formula  space group  system  theory  remark  result
tetragonal zirconium oxide  -  K substituting for Zr (KZr)  HSE06  further charges may be stable  (-/3-) defect level above the top of the valence band 1.35 eV; (-/3-) defect level below the bottom of the conduction band 4.37 eV
CuAu-ordered copper indium disulfide  -  antisite In on the Cu sublattice (InCu)  HSE06  further charges may be stable  (2+/+) defect level above the top of the valence band 1.15 eV; (2+/+) defect level below the bottom of the conduction band 0.04 eV; (+/0) defect level above the top of the valence band 1.18 eV; donor ionization energy (+/0) 0.01 eV
orthorhombic distrontium silicide  Pnma, No. 62  C substituting for Si (CSi)  HSE06  -  (+/0) defect level above the top of the valence band 0.66 eV; donor ionization energy (+/0) 0.16 eV
B-Ta2O5  C2/c  interstitial P  HSE06  further charges may be stable  (5+/3+) defect level above the top of the valence band 3.02 eV; (5+/3+) defect level below the bottom of the conduction band 1.68 eV; (3+/-) defect level above the top of the valence band 4.05 eV; (3+/-) defect level below the bottom of the conduction band 0.65 eV